Relaxed structures from a DFT study of Rh at the coincidence interface of Cu(111) with N-terminated TiN(111)

They can include metastable forms and reference structures, such as a clean host or a free molecule. Learned potentials proposed many of the starting structures, and made any amorphous part.

A periodic cell (Cu83N36RhTi27), relaxed in r2SCAN with the first 30 atoms held:
147
Lattice="7.5849 4.3791 0 -7.5849 4.3791 0 0 0 22.9093" pbc="T T T"
Ti -0.851 1.461 18.439
Ti -3.37 2.925 18.439
Ti 1.687 2.925 18.439
Ti -5.907 4.39 18.439
Ti -0.851 4.391 18.439
Ti 4.206 4.391 18.439
Ti -3.379 5.839 18.439
Ti 1.677 5.84 18.439
Ti -0.841 7.304 18.439
N -5.062 2.926 19.383
N -0.005 2.925 19.383
N 5.052 2.926 19.383
N -0.005 0.006 19.515
N -2.533 1.466 19.525
N 2.523 1.466 19.525
N -2.533 4.385 19.515
N 2.523 4.385 19.515
N -0.005 5.845 19.525
Cu -1.255 0.756 21.129
Cu -2.557 2.927 21.129
Cu 2.499 2.927 21.129
Cu -6.315 5.093 21.129
Cu -3.784 5.135 21.129
Cu -1.259 5.093 21.129
Cu 1.273 5.135 21.129
Cu 3.798 5.093 21.129
Cu -0.029 7.306 21.129
Cu -5.062 2.926 21.278
Cu -0.005 2.925 21.278
Cu 5.052 2.926 21.278
Cu -0.005 0.005 0.269
Cu -1.284 2.192 0.315
Cu 1.262 2.184 0.314
Cu 3.774 2.194 0.314
Cu -5.057 4.394 0.314
Cu -2.536 4.384 0.269
Cu 0.001 4.396 0.314
Cu 2.522 4.382 0.269
Cu 5.055 4.396 0.315
Cu -1.265 6.561 0.315
Cu 1.243 6.574 0.315
Cu 3.793 6.563 0.314
Cu -2.536 1.465 2.384
Cu -0.009 1.46 2.365
Cu 2.521 1.465 2.376
Cu -6.33 3.656 2.365
Cu -3.795 3.655 2.363
Cu -1.275 3.657 2.362
Cu 1.261 3.655 2.362
Cu 3.784 3.657 2.365
Cu 6.32 3.656 2.361
Cu -2.536 5.839 2.365
Cu -0.007 5.844 2.384
Cu 2.52 5.838 2.362
Cu -1.265 0.737 4.431
Cu 1.26 0.736 4.426
Cu -5.059 2.922 4.425
Cu -2.534 2.928 4.43
Cu -0.006 2.928 4.425
Cu 2.525 2.927 4.425
Cu 5.056 2.928 4.424
Cu -3.795 5.115 4.425
Cu -1.271 5.117 4.431
Cu 1.261 5.113 4.43
Cu 3.788 5.112 4.432
Cu -0.001 7.308 4.43
Cu -0.003 0.007 6.484
Cu -3.793 2.19 6.493
Cu -1.275 2.197 6.492
Cu 1.25 2.201 6.478
Cu 3.797 2.203 6.478
Cu -5.059 4.375 6.478
Cu -2.533 4.387 6.484
Cu -0.006 4.393 6.491
Cu 2.525 4.385 6.484
Cu 5.057 4.392 6.492
Cu -1.261 6.575 6.491
Cu 1.257 6.57 6.491
Cu -1.272 3.663 8.547
Cu 1.258 3.683 8.549
Cu 6.324 3.655 8.548
Cu -2.509 5.832 8.549
Cu 2.519 5.837 8.548
Cu 1.236 8.019 8.549
Cu -2.534 1.466 8.587
Cu -0.035 1.452 8.553
Rh 2.522 1.466 8.605
Cu -3.771 3.635 8.553
Cu 3.792 3.687 8.553
Cu -0.006 5.845 8.586
Cu -5.064 2.93 10.497
Cu 0.002 2.923 10.497
Cu 5.047 2.919 10.497
Cu -2.496 2.915 10.644
Cu -1.266 5.127 10.645
Cu 1.245 5.111 10.644
Cu 6.287 5.088 10.644
Cu 3.777 5.152 10.645
Cu 0.005 7.296 10.644
Cu 1.224 0.741 10.694
Cu 2.546 2.953 10.694
Cu -3.787 5.081 10.694
N 0 0.008 12.247
N -2.535 4.383 12.246
N 2.528 4.38 12.247
N -2.531 1.463 12.264
N 2.526 1.463 12.287
N -0.003 5.842 12.262
N -5.057 2.925 12.394
N -0.002 2.92 12.394
N 5.052 2.925 12.394
Ti 0.844 1.462 13.349
Ti -1.694 2.924 13.337
Ti 3.364 2.923 13.348
Ti -4.216 4.389 13.349
Ti 0.843 4.389 13.334
Ti 5.901 4.39 13.337
Ti -1.686 5.839 13.333
Ti 3.372 5.838 13.338
Ti 0.835 7.303 13.334
N -0.849 1.463 14.661
N -3.372 2.922 14.662
N 1.683 2.925 14.665
N -5.904 4.383 14.665
N -0.848 4.386 14.657
N 4.211 4.386 14.662
N -3.373 5.842 14.664
N 1.681 5.841 14.657
N -0.843 7.304 14.658
Ti -0.004 0.005 15.888
Ti -2.532 1.464 15.89
Ti 2.525 1.464 15.894
Ti -5.061 2.923 15.89
Ti -0.004 2.926 15.89
Ti 5.055 2.924 15.889
Ti -2.531 4.384 15.888
Ti 2.524 4.385 15.888
Ti -0.003 5.843 15.887
N 0.84 1.464 17.117
N -1.692 2.925 17.117
N 3.365 2.925 17.117
N -4.216 4.386 17.118
N 0.84 4.387 17.117
N 5.896 4.386 17.117
N -1.688 5.843 17.117
N 3.368 5.843 17.117
N 0.837 7.304 17.117

A periodic cell (Cu83N36RhTi27), relaxed in r2SCAN with the first 30 atoms held:
147
Lattice="7.5849 4.3791 0 -7.5849 4.3791 0 0 0 22.9093" pbc="T T T"
Ti -0.851 1.461 18.439
Ti -3.37 2.925 18.439
Ti 1.687 2.925 18.439
Ti -5.907 4.39 18.439
Ti -0.851 4.391 18.439
Ti 4.206 4.391 18.439
Ti -3.379 5.839 18.439
Ti 1.677 5.84 18.439
Ti -0.841 7.304 18.439
N -5.062 2.926 19.383
N -0.005 2.925 19.383
N 5.052 2.926 19.383
N -0.005 0.006 19.515
N -2.533 1.466 19.525
N 2.523 1.466 19.525
N -2.533 4.385 19.515
N 2.523 4.385 19.515
N -0.005 5.845 19.525
Cu -1.255 0.756 21.129
Cu -2.557 2.927 21.129
Cu 2.499 2.927 21.129
Cu -6.315 5.093 21.129
Cu -3.784 5.135 21.129
Cu -1.259 5.093 21.129
Cu 1.273 5.135 21.129
Cu 3.798 5.093 21.129
Cu -0.029 7.306 21.129
Cu -5.062 2.926 21.278
Cu -0.005 2.925 21.278
Cu 5.052 2.926 21.278
Cu -1.283 2.195 0.313
Cu 1.262 2.182 0.312
Cu 3.771 2.195 0.313
Cu -5.055 4.395 0.314
Cu -2.537 4.383 0.269
Cu -0.002 4.395 0.312
Cu 2.522 4.384 0.267
Cu 5.056 4.394 0.314
Cu 7.576 4.382 0.269
Cu -1.265 6.565 0.314
Cu 1.244 6.571 0.313
Cu 3.79 6.564 0.314
Cu -2.535 1.466 2.373
Cu -0.01 1.459 2.362
Cu 2.519 1.463 2.375
Cu -3.797 3.655 2.37
Cu -1.277 3.657 2.362
Cu 1.259 3.655 2.358
Cu 3.782 3.657 2.362
Cu 6.316 3.656 2.37
Cu -2.541 5.84 2.362
Cu -0.011 5.844 2.375
Cu 2.519 5.839 2.362
Cu 1.253 8.033 2.361
Cu -1.267 0.74 4.431
Cu 1.257 0.73 4.423
Cu -2.531 2.928 4.43
Cu -0.008 2.925 4.419
Cu 2.522 2.925 4.42
Cu 5.046 2.928 4.429
Cu -3.803 5.117 4.429
Cu -1.277 5.118 4.424
Cu 1.256 5.116 4.42
Cu 3.792 5.119 4.419
Cu -0.007 7.301 4.429
Cu 2.522 7.3 4.429
Cu 2.54 4.398 6.446
Cu -3.792 2.197 6.491
Cu -1.275 2.196 6.501
Cu 1.256 2.173 6.466
Cu 3.775 2.197 6.496
Cu -5.064 4.382 6.491
Cu -2.545 4.389 6.48
Cu -0.026 4.398 6.466
Cu 5.056 4.393 6.491
Cu 7.575 4.377 6.48
Cu -1.277 6.576 6.492
Cu 1.251 6.57 6.496
Cu -3.793 3.652 8.549
Rh 1.266 3.658 8.533
Cu 3.799 3.666 8.549
Cu 6.317 3.657 8.549
Cu -2.552 5.834 8.546
Cu 2.525 5.856 8.547
Cu 1.244 8.037 8.547
Cu -0.028 1.433 8.553
Cu -2.539 1.466 8.596
Cu -1.307 3.666 8.554
Cu -5.057 5.816 8.594
Cu -0.032 5.868 8.596
Cu -0.019 2.918 10.528
Cu 5.043 2.917 10.501
Cu 2.512 7.3 10.501
Cu 1.233 0.742 10.643
Cu -3.818 5.08 10.65
Cu -1.303 5.129 10.644
Cu 3.751 5.12 10.641
Cu -2.53 2.908 10.657
Cu 2.534 2.896 10.676
Cu 1.208 5.101 10.682
Cu 6.279 5.09 10.655
Cu 0 7.308 10.653
N -0.001 0.005 12.253
N -2.528 1.461 12.264
N 2.53 1.463 12.258
N -2.529 4.383 12.253
N 2.529 4.385 12.262
N 0.002 5.841 12.264
N -5.056 2.924 12.395
N -0.003 2.923 12.407
N 5.058 2.924 12.394
Ti 0.846 1.458 13.338
Ti -1.694 2.924 13.337
Ti 3.365 2.927 13.335
Ti -4.212 4.391 13.342
Ti 5.903 4.389 13.344
Ti -1.683 5.839 13.338
Ti 3.374 5.838 13.337
Ti 0.838 7.304 13.339
Ti 0.846 4.389 13.354
N -0.845 1.463 14.663
N -3.371 2.925 14.662
N 1.687 2.924 14.663
N -5.902 4.385 14.661
N -0.846 4.385 14.664
N 4.212 4.385 14.663
N -3.373 5.842 14.66
N 1.684 5.843 14.662
N -0.842 7.303 14.661
Ti -0.001 0.004 15.889
Ti -2.532 1.465 15.89
Ti 2.526 1.465 15.888
Ti -5.059 2.924 15.889
Ti -0.003 2.923 15.891
Ti 5.055 2.923 15.889
Ti -2.529 4.384 15.89
Ti 2.528 4.385 15.89
Ti -0.002 5.845 15.89
N 0.841 1.464 17.117
N -1.691 2.925 17.118
N 3.367 2.924 17.117
N -4.216 4.386 17.117
N 0.841 4.386 17.117
N 5.897 4.386 17.117
N -1.688 5.843 17.117
N 3.369 5.843 17.118
N 0.838 7.304 17.118

A periodic cell (Cu83N36RhTi27), relaxed in r2SCAN with the first 30 atoms held:
147
Lattice="7.5849 4.3791 0 -7.5849 4.3791 0 0 0 22.9093" pbc="T T T"
Ti -0.851 1.461 18.439
Ti -3.37 2.925 18.439
Ti 1.687 2.925 18.439
Ti -5.907 4.39 18.439
Ti -0.851 4.391 18.439
Ti 4.206 4.391 18.439
Ti -3.379 5.839 18.439
Ti 1.677 5.84 18.439
Ti -0.841 7.304 18.439
N -5.062 2.926 19.383
N -0.005 2.925 19.383
N 5.052 2.926 19.383
N -0.005 0.006 19.515
N -2.533 1.466 19.525
N 2.523 1.466 19.525
N -2.533 4.385 19.515
N 2.523 4.385 19.515
N -0.005 5.845 19.525
Cu -1.255 0.756 21.129
Cu -2.557 2.927 21.129
Cu 2.499 2.927 21.129
Cu -6.315 5.093 21.129
Cu -3.784 5.135 21.129
Cu -1.259 5.093 21.129
Cu 1.273 5.135 21.129
Cu 3.798 5.093 21.129
Cu -0.029 7.306 21.129
Cu -5.062 2.926 21.278
Cu -0.005 2.925 21.278
Cu 5.052 2.926 21.278
Cu -1.289 2.191 0.312
Cu 1.257 2.18 0.314
Cu 3.768 2.192 0.312
Cu -5.062 4.393 0.313
Cu -2.541 4.381 0.268
Cu -0.006 4.393 0.314
Cu 2.517 4.381 0.268
Cu 5.051 4.393 0.314
Cu 7.574 4.381 0.268
Cu -1.27 6.559 0.313
Cu 1.239 6.571 0.313
Cu 3.786 6.561 0.314
Cu -0.02 1.456 2.363
Cu 2.51 1.46 2.375
Cu -3.806 3.651 2.364
Cu -1.286 3.651 2.362
Cu 1.25 3.65 2.362
Cu 3.772 3.652 2.362
Cu 6.308 3.65 2.362
Cu -2.547 5.835 2.362
Cu -0.018 5.84 2.377
Cu 2.509 5.834 2.362
Cu 5.037 5.839 2.376
Cu 1.244 8.031 2.362
Cu 1.242 0.729 4.424
Cu -2.552 2.919 4.427
Cu -0.022 2.919 4.424
Cu 2.507 2.917 4.424
Cu 5.035 2.919 4.422
Cu -3.813 5.109 4.424
Cu -1.286 5.107 4.426
Cu 1.243 5.106 4.425
Cu 3.771 5.106 4.425
Cu 6.298 5.108 4.426
Cu -0.02 7.298 4.427
Cu 2.507 7.296 4.424
Cu -1.294 2.188 6.485
Cu 1.24 2.185 6.486
Cu 3.765 2.186 6.487
Cu -5.08 4.378 6.483
Cu -2.556 4.377 6.476
Cu -0.026 4.381 6.49
Cu 2.504 4.375 6.474
Cu 5.032 4.379 6.493
Cu 7.562 4.378 6.476
Cu -1.289 6.566 6.484
Cu 1.235 6.559 6.487
Cu 3.769 6.559 6.487
Cu -0.038 1.451 8.535
Cu -3.811 3.633 8.533
Cu -1.3 3.657 8.542
Cu 1.244 3.653 8.536
Cu 3.753 3.657 8.542
Cu 6.303 3.651 8.542
Cu -2.563 5.825 8.535
Cu 2.492 5.819 8.543
Cu 1.228 8.019 8.529
Cu 2.496 1.443 8.569
Cu -0.044 5.841 8.574
Cu 5.034 5.837 8.577
Cu -0.045 2.92 10.5
Cu 5.045 2.917 10.499
Cu 2.495 7.295 10.495
Cu 1.19 0.703 10.604
Cu -2.533 2.913 10.637
Cu -3.815 5.051 10.613
Cu -1.313 5.124 10.641
Cu 1.188 5.128 10.62
Cu 6.275 5.096 10.643
Cu 3.769 5.158 10.627
Cu -0.025 7.293 10.636
Rh 2.52 2.909 10.73
N 0 0.009 12.247
N -2.537 4.388 12.245
N 2.534 1.463 12.282
N 2.531 4.394 12.275
N 0.001 5.839 12.256
N 5.049 5.84 12.255
N -5.057 2.926 12.394
N -0.016 2.925 12.402
N 5.068 2.926 12.401
Ti 0.835 1.462 13.34
Ti -1.705 2.927 13.326
Ti -4.217 4.397 13.341
Ti 0.835 4.392 13.348
Ti 5.896 4.391 13.334
Ti -1.689 5.84 13.332
Ti 3.366 5.836 13.343
Ti 0.835 7.305 13.324
Ti 3.373 2.928 13.354
N -0.848 1.463 14.663
N -3.374 2.927 14.662
N 1.687 2.926 14.665
N -5.904 4.388 14.659
N -0.849 4.387 14.663
N 4.215 4.387 14.668
N -3.369 5.844 14.667
N 1.681 5.844 14.659
N -0.838 7.305 14.66
Ti 0.004 0.007 15.886
Ti -2.526 1.468 15.891
Ti 2.528 1.466 15.893
Ti -5.056 2.926 15.887
Ti 0 2.925 15.891
Ti 5.06 2.925 15.893
Ti -2.526 4.383 15.891
Ti 2.528 4.386 15.893
Ti 0.004 5.844 15.887
N 0.842 1.464 17.118
N -1.69 2.925 17.118
N 3.368 2.925 17.119
N -4.214 4.387 17.118
N 0.841 4.387 17.118
N 5.898 4.388 17.116
N -1.686 5.844 17.116
N 3.371 5.845 17.118
N 0.838 7.305 17.117

A periodic cell (Cu83N36RhTi27), relaxed in r2SCAN with the first 30 atoms held:
147
Lattice="7.5849 4.3791 0 -7.5849 4.3791 0 0 0 22.9093" pbc="T T T"
Ti -0.851 1.461 18.439
Ti -3.37 2.925 18.439
Ti 1.687 2.925 18.439
Ti -5.907 4.39 18.439
Ti -0.851 4.391 18.439
Ti 4.206 4.391 18.439
Ti -3.379 5.839 18.439
Ti 1.677 5.84 18.439
Ti -0.841 7.304 18.439
N -5.062 2.926 19.383
N -0.005 2.925 19.383
N 5.052 2.926 19.383
N -0.005 0.006 19.515
N -2.533 1.466 19.525
N 2.523 1.466 19.525
N -2.533 4.385 19.515
N 2.523 4.385 19.515
N -0.005 5.845 19.525
Cu -1.255 0.756 21.129
Cu -2.557 2.927 21.129
Cu 2.499 2.927 21.129
Cu -6.315 5.093 21.129
Cu -3.784 5.135 21.129
Cu -1.259 5.093 21.129
Cu 1.273 5.135 21.129
Cu 3.798 5.093 21.129
Cu -0.029 7.306 21.129
Cu -5.062 2.926 21.278
Cu -0.005 2.925 21.278
Cu 5.052 2.926 21.278
Cu -1.284 2.194 0.311
Cu 1.263 2.183 0.31
Cu 3.773 2.193 0.313
Cu -5.057 4.395 0.312
Cu -2.536 4.383 0.266
Cu 0 4.394 0.31
Cu 2.523 4.383 0.267
Cu 5.056 4.394 0.313
Cu 7.578 4.382 0.266
Cu -1.265 6.562 0.312
Cu 1.244 6.573 0.312
Cu 3.792 6.561 0.313
Cu -2.534 1.464 2.372
Cu -0.009 1.457 2.356
Cu 2.519 1.465 2.373
Cu -6.33 3.654 2.362
Cu -3.796 3.654 2.361
Cu -1.275 3.656 2.356
Cu 1.263 3.655 2.355
Cu 3.783 3.655 2.362
Cu 6.318 3.653 2.361
Cu -2.537 5.838 2.362
Cu -0.008 5.84 2.372
Cu 2.52 5.838 2.362
Cu -1.268 0.733 4.421
Cu 1.256 0.733 4.42
Cu -5.062 2.923 4.427
Cu -2.533 2.926 4.419
Cu -0.005 2.923 4.409
Cu 2.524 2.926 4.421
Cu 5.051 2.923 4.426
Cu -3.804 5.117 4.421
Cu -1.271 5.112 4.422
Cu 1.261 5.112 4.419
Cu 3.795 5.116 4.421
Cu -0.005 7.295 4.42
Cu -3.788 2.198 6.49
Cu -1.274 2.192 6.468
Cu 1.264 2.19 6.469
Cu 3.78 2.199 6.493
Cu -5.069 4.389 6.49
Cu -2.551 4.395 6.461
Cu -0.003 4.389 6.469
Cu 2.543 4.394 6.461
Cu 5.061 4.387 6.493
Cu -1.27 6.563 6.492
Cu 1.259 6.563 6.49
Cu -0.004 8.74 6.46
Cu -0.009 1.419 8.473
Cu -3.8 3.664 8.544
Cu -1.303 3.676 8.474
Cu 1.297 3.67 8.474
Cu 3.791 3.67 8.55
Cu -2.55 5.835 8.549
Cu 2.535 5.837 8.543
Cu -1.255 8.02 8.549
Cu 1.251 8.023 8.544
Cu -2.523 1.467 8.589
Cu 2.514 1.47 8.589
Cu -0.007 5.831 8.588
Rh -0.006 2.919 10.443
Cu 5.051 2.92 10.505
Cu 2.523 7.298 10.502
Cu -2.554 2.933 10.629
Cu 2.559 2.931 10.646
Cu -6.327 5.085 10.629
Cu -1.298 5.136 10.644
Cu 1.278 5.121 10.626
Cu 6.305 5.072 10.644
Cu -3.827 5.106 10.652
Cu 3.797 5.136 10.654
Cu 0.011 7.278 10.652
N 2.534 1.463 12.273
N -2.537 4.393 12.263
N 2.537 4.383 12.263
N -0.006 5.849 12.274
N 5.05 5.835 12.273
N -0.009 8.751 12.262
N -5.06 2.923 12.403
N -0.003 2.923 12.392
N 5.054 2.923 12.406
Ti 0.846 1.453 13.328
Ti -1.701 2.924 13.328
Ti 3.364 2.923 13.339
Ti -4.213 4.389 13.342
Ti 0.848 4.394 13.326
Ti 5.899 4.388 13.339
Ti -1.686 5.838 13.338
Ti 3.372 5.838 13.342
Ti 0.834 7.303 13.341
N -0.848 1.463 14.662
N -3.373 2.924 14.664
N 1.683 2.924 14.662
N -5.904 4.385 14.664
N -0.847 4.385 14.662
N 4.209 4.385 14.669
N -3.375 5.842 14.669
N 1.681 5.841 14.664
N -0.845 7.303 14.67
Ti -0.002 0.009 15.89
Ti -2.529 1.468 15.892
Ti 2.52 1.465 15.892
Ti -5.06 2.925 15.896
Ti -0.004 2.925 15.89
Ti 5.052 2.924 15.895
Ti -2.53 4.381 15.89
Ti 2.52 4.384 15.89
Ti -0.002 5.839 15.891
N 0.839 1.465 17.119
N -1.691 2.925 17.119
N 3.367 2.924 17.117
N -4.217 4.386 17.118
N 0.839 4.386 17.119
N 5.896 4.385 17.117
N -1.689 5.844 17.117
N 3.368 5.843 17.117
N 0.837 7.304 17.117

A slab (Cu83N36RhTi27), relaxed in r2SCAN with the first 30 atoms held:
147
Lattice="7.5849 4.3791 0 -7.5849 4.3791 0 0 0 34.14" pbc="T T F"
Ti -0.851 1.46 12.562
Ti -3.37 2.925 12.562
Ti 1.687 2.925 12.562
Ti -5.908 4.39 12.562
Ti -0.851 4.39 12.562
Ti 4.206 4.39 12.562
Ti -3.38 5.839 12.562
Ti 1.677 5.839 12.562
Ti -0.842 7.304 12.562
N -5.062 2.925 13.506
N -0.005 2.925 13.506
N 5.052 2.925 13.506
N -0.005 0.006 13.638
N -2.534 1.465 13.649
N 2.523 1.465 13.649
N -2.534 4.385 13.638
N 2.523 4.385 13.638
N -0.005 5.844 13.649
Cu -1.256 0.756 15.253
Cu -2.558 2.927 15.253
Cu 2.499 2.927 15.253
Cu -6.316 5.093 15.253
Cu -3.784 5.134 15.253
Cu -1.259 5.093 15.253
Cu 1.273 5.135 15.253
Cu 3.798 5.093 15.253
Cu -0.029 7.306 15.253
Cu -5.062 2.925 15.401
Cu -0.005 2.925 15.401
Cu 5.052 2.925 15.401
N -0.006 0.006 6.501
N -2.534 1.466 6.501
N 2.523 1.466 6.501
N -5.062 2.926 6.501
N -0.006 2.926 6.501
N 5.051 2.926 6.501
N -2.534 4.385 6.501
N 2.523 4.385 6.501
N -0.006 5.845 6.501
Ti 0.837 1.466 7.308
Ti -1.691 2.926 7.308
Ti 3.366 2.926 7.309
Ti -4.219 4.385 7.308
Ti 0.837 4.385 7.308
Ti 5.894 4.385 7.308
Ti -1.691 5.845 7.308
Ti 3.365 5.845 7.308
Ti 0.837 7.305 7.308
N -0.849 1.465 8.845
N -3.376 2.925 8.845
N 1.681 2.926 8.845
N -5.905 4.386 8.845
N -0.849 4.386 8.845
N 4.208 4.386 8.845
N -3.377 5.844 8.845
N 1.68 5.844 8.845
N -0.848 7.305 8.845
Ti -0.005 0.005 9.991
Ti -2.533 1.465 9.991
Ti 2.523 1.465 9.992
Ti -5.062 2.925 9.993
Ti -0.005 2.925 9.993
Ti 5.051 2.925 9.993
Ti -2.533 4.385 9.991
Ti 2.523 4.385 9.991
Ti -0.005 5.844 9.992
N 0.838 1.465 11.236
N -1.69 2.924 11.236
N 3.366 2.925 11.236
N -4.219 4.385 11.236
N 0.837 4.385 11.236
N 5.894 4.385 11.236
N -1.69 5.845 11.236
N 3.366 5.844 11.236
N 0.838 7.304 11.236
Cu -0.006 0.005 17.308
Cu -2.535 4.384 17.307
Cu 2.522 4.383 17.307
Cu -1.283 2.194 17.354
Cu 1.264 2.183 17.352
Cu 3.774 2.195 17.352
Cu -5.056 4.394 17.352
Cu 0.001 4.396 17.354
Cu 5.058 4.395 17.354
Cu -1.264 6.562 17.354
Cu 1.245 6.574 17.354
Cu 3.793 6.562 17.354
Cu -2.535 1.463 19.428
Cu -0.008 1.459 19.408
Cu 2.521 1.464 19.42
Cu -6.33 3.655 19.408
Cu -3.795 3.653 19.406
Cu -1.276 3.657 19.409
Cu 1.261 3.654 19.406
Cu 3.783 3.656 19.407
Cu 6.32 3.655 19.41
Cu -2.536 5.838 19.407
Cu -0.007 5.843 19.428
Cu 2.52 5.836 19.409
Cu -1.264 0.737 21.483
Cu 1.259 0.734 21.477
Cu -2.535 2.927 21.483
Cu -0.007 2.927 21.47
Cu 2.525 2.926 21.475
Cu 5.057 2.927 21.469
Cu -3.794 5.113 21.475
Cu -1.272 5.116 21.484
Cu 1.261 5.11 21.483
Cu 3.789 5.109 21.484
Cu 0 7.306 21.483
Cu 2.526 7.299 21.47
Cu -1.27 2.199 23.546
Cu 1.25 2.202 23.527
Cu 3.803 2.202 23.526
Cu -5.058 4.37 23.526
Cu -2.533 4.386 23.549
Cu -0.007 4.387 23.546
Cu 2.526 4.382 23.549
Cu 5.061 4.387 23.546
Cu -1.262 6.578 23.546
Cu 1.264 6.569 23.546
Cu 3.79 6.568 23.546
Cu 0.001 0.007 23.55
Cu -2.53 1.463 25.61
Cu -0.033 1.464 25.613
Rh 2.525 1.463 25.631
Cu -3.781 3.627 25.612
Cu -1.269 3.656 25.61
Cu 1.246 3.68 25.611
Cu 3.805 3.678 25.611
Cu 6.32 3.655 25.612
Cu -2.502 5.844 25.611
Cu -0.003 5.845 25.61
Cu 2.526 5.84 25.61
Cu 1.246 8.007 25.613
Cu 1.231 0.717 27.687
Cu -2.524 2.919 27.661
Cu -0.009 2.925 27.655
Cu 5.055 2.925 27.657
Cu 2.523 2.954 27.684
Cu -3.771 5.096 27.685
Cu -1.261 5.106 27.661
Cu 1.26 5.123 27.661
Cu 3.786 5.123 27.661
Cu 6.307 5.105 27.664
Cu -0.015 7.298 27.664
Cu 2.523 7.298 27.655

A slab (Cu83N36RhTi27), relaxed in r2SCAN with the first 30 atoms held:
147
Lattice="7.5849 4.3791 0 -7.5849 4.3791 0 0 0 34.14" pbc="T T F"
Ti -0.851 1.46 12.562
Ti -3.37 2.925 12.562
Ti 1.687 2.925 12.562
Ti -5.908 4.39 12.562
Ti -0.851 4.39 12.562
Ti 4.206 4.39 12.562
Ti -3.38 5.839 12.562
Ti 1.677 5.839 12.562
Ti -0.842 7.304 12.562
N -5.062 2.925 13.506
N -0.005 2.925 13.506
N 5.052 2.925 13.506
N -0.005 0.006 13.638
N -2.534 1.465 13.649
N 2.523 1.465 13.649
N -2.534 4.385 13.638
N 2.523 4.385 13.638
N -0.005 5.844 13.649
Cu -1.256 0.756 15.253
Cu -2.558 2.927 15.253
Cu 2.499 2.927 15.253
Cu -6.316 5.093 15.253
Cu -3.784 5.134 15.253
Cu -1.259 5.093 15.253
Cu 1.273 5.135 15.253
Cu 3.798 5.093 15.253
Cu -0.029 7.306 15.253
Cu -5.062 2.925 15.401
Cu -0.005 2.925 15.401
Cu 5.052 2.925 15.401
N -0.006 0.006 6.502
N -2.534 1.466 6.502
N 2.523 1.466 6.502
N -5.062 2.926 6.502
N -0.006 2.926 6.502
N 5.051 2.926 6.502
N -2.534 4.385 6.502
N 2.523 4.385 6.502
N -0.006 5.845 6.502
Ti 0.837 1.466 7.31
Ti -1.691 2.926 7.31
Ti 3.365 2.926 7.31
Ti -4.219 4.385 7.31
Ti 0.837 4.385 7.309
Ti 5.894 4.385 7.31
Ti -1.691 5.845 7.31
Ti 3.365 5.845 7.31
Ti 0.837 7.305 7.31
N -0.849 1.465 8.846
N -3.376 2.925 8.846
N 1.681 2.925 8.846
N -5.905 4.386 8.846
N -0.848 4.386 8.846
N 4.208 4.386 8.846
N -3.377 5.844 8.846
N 1.68 5.844 8.846
N -0.847 7.305 8.846
Ti -0.005 0.005 9.992
Ti -2.533 1.465 9.992
Ti 2.523 1.465 9.992
Ti -5.061 2.925 9.993
Ti -0.005 2.925 9.993
Ti 5.051 2.925 9.993
Ti -2.533 4.385 9.992
Ti 2.523 4.385 9.992
Ti -0.005 5.844 9.992
N 0.838 1.465 11.236
N -1.691 2.925 11.236
N 3.366 2.925 11.236
N -4.219 4.384 11.236
N 0.837 4.385 11.236
N 5.894 4.384 11.236
N -1.69 5.844 11.236
N 3.366 5.844 11.236
N 0.838 7.304 11.236
Cu -0.006 0.003 17.306
Cu -2.534 4.383 17.306
Cu 2.522 4.383 17.306
Cu -1.283 2.194 17.352
Cu 1.264 2.182 17.352
Cu 3.774 2.194 17.352
Cu -5.055 4.393 17.353
Cu 0.001 4.394 17.353
Cu 5.058 4.394 17.353
Cu -1.264 6.561 17.352
Cu 1.246 6.573 17.352
Cu 3.792 6.561 17.353
Cu -2.534 1.463 19.423
Cu -0.007 1.457 19.407
Cu 2.522 1.461 19.42
Cu -3.793 3.652 19.407
Cu -1.275 3.654 19.407
Cu 1.262 3.653 19.405
Cu 3.784 3.655 19.405
Cu 6.32 3.653 19.408
Cu -2.536 5.836 19.406
Cu -0.007 5.842 19.422
Cu 2.521 5.836 19.407
Cu 1.254 8.033 19.407
Cu -1.267 0.732 21.48
Cu 1.259 0.73 21.476
Cu -2.532 2.923 21.482
Cu -0.006 2.923 21.467
Cu 2.524 2.922 21.471
Cu 5.054 2.922 21.466
Cu -3.796 5.109 21.475
Cu -1.271 5.112 21.48
Cu 1.259 5.112 21.475
Cu 3.788 5.112 21.476
Cu -0.004 7.301 21.482
Cu 2.525 7.3 21.471
Cu 0 0.005 23.546
Cu -1.262 2.193 23.545
Cu 1.26 2.192 23.53
Cu 3.793 2.192 23.529
Cu -5.058 4.382 23.541
Cu -2.532 4.383 23.546
Cu -0.001 4.382 23.541
Cu 2.526 4.384 23.531
Cu 5.055 4.381 23.541
Cu -1.269 6.574 23.544
Cu 1.264 6.57 23.545
Cu 3.79 6.569 23.544
Cu -2.53 1.461 25.602
Cu 0.002 1.464 25.607
Cu -6.322 3.65 25.603
Cu -3.796 3.65 25.602
Cu -1.267 3.652 25.603
Cu 1.257 3.654 25.586
Cu 3.794 3.653 25.586
Cu 6.318 3.652 25.603
Cu -5.059 5.836 25.585
Cu -2.535 5.843 25.605
Cu -0.004 5.841 25.601
Cu 2.526 5.835 25.606
Cu -1.262 0.734 27.645
Cu -2.533 2.919 27.638
Cu -1.275 5.113 27.644
Cu -0.006 7.299 27.638
Cu 2.524 7.291 27.645
Cu -0.026 2.925 27.661
Rh 2.523 2.92 27.663
Cu -6.331 5.088 27.661
Cu -3.791 5.087 27.66
Cu 1.243 5.126 27.66
Cu 3.803 5.125 27.661
Cu -2.512 7.304 27.661
